Calculated properties

With DFT (r2SCAN), we obtain for lanthanum manganese silicide (LaMn4Si2) (Cmmm) an incompressibility of 82 GPa.

Calculations on barium tin antimonide (BaSn2Sb2) (R-3m) with r²SCAN+rVV10 yield a density of states at the Fermi level with spin-orbit coupling of 0.008 per eV per atom.

Calculations on orthorhombic holmium aluminate with r²SCAN shifted to the HSE06 gap yield an index of refraction along a at a wavelength of 589 nm of 1.92, an index of refraction along b at a wavelength of 589 nm of 1.90 and a refractive index for 589 nm light polarised parallel to the c-axis of 1.93.

Calculations on the Pt-Cu-Ga compound Pt4Cu2Ga (P1) with DFT (r2SCAN) yield a resistivity × MFP, worst axis of 28.0 ×10⁻¹⁶ Ω m².